Calculated properties

* hexagonal Y6FeSb2 (space group P-62m, no. 189): PBEsol+DMFT largest local d moment surviving at long times in the paramagnet 0.478 Bohr magnetons, max. instantaneous d moment 1.920 Bohr magnetons, quasiparticle mass renormalization 1.117
* LiCdI3 (space group C2/m), +1.6% uniaxial strain along [100]: PBEsol+D3(BJ) calculated smallest direct gap 2.510 eV
* LaFe2Si (space group P63/mmc): PET-OMat-S (machine-learned potential) volume per atom 18.6 Å³ per atom
* triclinic ordered Sn1.5Ge1.5Cl8 (space group P1, no. 1): r2SCAN+rVV10 unit-cell edge length a 6.332 Å, b-axis lattice constant 6.952 Å, cell length c 13.18 Å, crystallographic density Dx 3.312 g/cc, average nearest-neighbor distance 2.356 Å, shortest bond length from Ge to its first coordination sphere 2.189 Å
* AlO (space group P41212), on the lattice of GaO: DFT-PBEsol bulk modulus B 81 GPa
* CaAl2S4 (space group I4/m): DFT-HSE06 (remark: doubtful: it includes the strain energy of another functional's geometry) formation energy per atom -1.50 eV per atom
* PdIn2F5 (space group P4/mmm), +2% biaxial strain in the (001) plane: MVS (remark: doubtful: the k-mesh, or the interpolation on it, may be too coarse) reflectance at 589 nm 4.547 %, refractive index at 589 nm 1.541, imaginary refractive index (589 nm) 0.033
* PbB2ZrO6 (space group R-3), at 4 GPa: DFT-HSE06 calculated band gap 5.43 eV
* triclinic Rb2Hg3Sn2S8 (space group P-1, no. 2): DFT-HSE06 (remark: doubtful: it relaxed to a cell whose proportions differ from the given one's by over 8%) calculated band gap 2.76 eV; vs expt.: Rb2Hg3Sn2S8 (monoclinic): band gap = 2.4 eV
* cubic Na9PTe3 (space group Pm-3m, no. 221): DFT-PBEsol lowest zone-center optical phonon frequency (negative if imaginary) 50.45 cm-1, birefringence Δn (ne − no) 0.000
* YTi3N4 (space group P63/mmc): PET-OMAD-S (machine-learned potential) Hill-averaged shear modulus GH 144.4 GPa, VRH Young's modulus 358.9 GPa, c11 405.9 GPa, c12 136.7 GPa, c13 151.8 GPa, c33 401.2 GPa
* 2H delafossite silver aluminum oxide: DD-RSH-CAM calculated smallest direct gap 4.825 eV
* hexagonal ScV2B6 (space group P6/mmm, no. 191): HSE12 bulk modulus B 274 GPa
* tetragonal RbNaBa2P2 (space group P-4m2, no. 115): DFT-HSE06 bulk modulus B 27 GPa
* monoclinic YWN3 (space group C2/m, no. 12): MS-PBEl (remark: doubtful: it includes the strain energy of another functional's geometry) formation energy per atom -0.84 eV per atom
* rhombohedral Sc4PtAu2Ga (space group R-3m, no. 166): PET-OMat-S (machine-learned potential) formation energy per atom -0.87 eV per atom
* monoclinic CuSO4 (copper sulphate) (space group C2/c, no. 15): DFT-PBEsol unit-cell edge length a 7.581 Å, b-axis lattice constant 5.583 Å, cell length c 7.451 Å, crystallographic density Dx 3.392 g/cc, average nearest-neighbor distance 1.563 Å, ∠(a, c) of the conventional cell 97.72 deg; vs expt.: CuSO4 (chalcocyanite, Pnma): density = 3.902 g/cm³ (synthetic, from X-ray cell)
* monoclinic KAgCdS2 (space group P2/c, no. 13): DFT (LDA) mh* (harmonic average over directions) 0.982 mₑ
* rhombohedral HfTi3CrC5 (space group R3m, no. 160), -1.5% isotropic strain within the (0001) plane: DFT-r2SCAN density of states within about 0.2 eV of the Fermi energy 0.269 states/eV per atom, E_strained − E_unstrained 8.399 meV/atom, ⟨σ∥⟩ (tension positive) -8.702 GPa
* Sr3Mg2Cu2As4 (space group P-3m1): WC mh* (harmonic average over directions) 0.111 mₑ
* trigonal Hf5S2Se6Te2 (space group P3m1, no. 156), +2.4% isotropic strain within the (0001) plane: r2SCAN+D3(BJ) perpendicular strain ε⊥ along the (0001) normal -1.198 %
* Ta3Cu4 (space group I4/mmm): DFT (LDA) formation energy per atom 0.08 eV per atom
* trigonal IrRhCoCu (space group P3m1, no. 156): DFT-PBEsol density of states within about 0.2 eV of the Fermi energy 1.004 states/eV per atom, mean Fermi velocity ⟨vF⟩ 3.315 10⁵ m/s, electron spin polarization in an energy window around EF 16.22 %, largest local magnetic moment (spin contribution) 1.841 Bohr magnetons
* orthorhombic Mn4Pt2CuAu (space group C222, no. 21): DFT-PBEsol density of states within about 0.2 eV of the Fermi energy 0.401 states/eV per atom, electron spin polarization in an energy window around EF -1.39 %, largest local magnetic moment (spin contribution) 3.466 Bohr magnetons